Calculated properties

r2SCAN+rVV10 run on AlCuSiTe4 (I-4), gap: HSE06, wavelength: 589, thickness: 500 finished: computed Kane parameter Ep for the transition across the lowest direct bandgap = 0.00 eV
r²SCAN run on Ba3AuH5 (P4/mmm) finished: computed lowest direct bandgap = 1.67 eV